DFT results

nickel monosilicide [Pnma, #62], Au on the Ni site; r2SCAN meta-GGA; QTAIM atomic charge q(Au) -1.20 e; local magnetic moment on Au 0.0 μ_B; trace of the relaxation volume tensor 9.9 Å^3; shortest Au-Si interatomic distance 2.41 Å; shortest Au-Ni interatomic distance 2.66 Å
hafnium nitride [Fm-3m, #225], Au hopping between interstitial positions; r2SCAN meta-GGA; Bader charge on Au at the saddle point -0.17 e; μ(Au) at the transition state 0.0 μ_B; defect relaxation volume in the saddle-point configuration 30.6 Å^3; shortest Au-N interatomic distance at the saddle point 2.06 Å; shortest Au-Hf interatomic distance at the saddle point 2.35 Å
tantalum disilicide [P6222, #180], Au on the Ta site; r2SCAN meta-GGA; QTAIM atomic charge q(Au) -0.73 e; local magnetic moment on Au 0.0 μ_B; trace of the relaxation volume tensor 2.9 Å^3; shortest Au-Si interatomic distance 2.64 Å; shortest Au-Ta interatomic distance 3.23 Å
single Au atom on Se-deficient freestanding monolayer 1H-MoSe2, one Se atom removed from the top surface, adsorption site on approach from below; r2SCAN+rVV10; electrons lost by Au according to Bader charge analysis -0.07 e; local magnetic moment on the Au atom from Hirshfeld partitioning 0.50 μ_B; net spin magnetization 1 μ_B; nearest-neighbour Au–Se distance 2.77 Å
one Au atom on suspended single-layer 1H-WSe2 with a vacancy cluster of one W plus its six nearest-neighbour Se atoms, as adsorbed; r2SCAN+rVV10; electrons lost by Au according to Bader charge analysis -0.60 e; local magnetic moment on the Au atom from Hirshfeld partitioning 0.18 μ_B; net spin magnetization 5 μ_B; nearest-neighbour Au–W distance 3.08 Å
single Au atom on Te-deficient freestanding monolayer 1H-MoTe2, one Te atom removed from the top surface, landing site when arriving from above; r2SCAN+rVV10; electrons lost by Au according to Bader charge analysis -0.44 e; local magnetic moment on the Au atom from Hirshfeld partitioning 0.09 μ_B; net spin magnetization 1 μ_B; nearest-neighbour Au–Mo distance 2.71 Å
platinum [Fm-3m, #225], Au_Pt at the (111) intrinsic stacking fault; r2SCAN meta-GGA; Q_Bader(Au), site nearest the fault plane 0.03 e; shortest interatomic distance from Au at the site adjacent to the fault plane (closest site) 2.81 Å; Bader charge of Au far from the fault 0.04 e; shortest interatomic distance to Au at a site far from the fault 2.802 Å; relaxation volume at a bulk-like site far from the fault plane 2.0 Å^3
TiN [Fm-3m], Au on Ti's site; r2SCAN meta-GGA; QTAIM atomic charge q(Au) 0.36 e; local magnetic moment on Au 0.0 μ_B; trace of the relaxation volume tensor 7.8 Å^3; shortest Au-N interatomic distance 2.21 Å; shortest Au-Ti interatomic distance 2.86 Å
one Au atom on free-standing monolayer 1H-WS2 with two neighbouring S vacancies in the upper face, where it lands from below; r2SCAN+rVV10; electrons lost by Au according to Bader charge analysis -0.06 e; local magnetic moment on the Au atom from Hirshfeld partitioning 0.58 μ_B; net spin magnetization 1 μ_B; nearest-neighbour Au–S distance 2.31 Å
Au atom occupying an Ti site in amorphous Ti42C17N41, averaged over sites; r2SCAN meta-GGA (remark: a learned potential made the glass); electrons lost by Au according to Bader charge analysis 0.23 e; Bader volume of Au 17.8 Å^3; magnetic moment of Au 0.0 μ_B; d_min(Au–X), X = any neighbouring atom 2.08 Å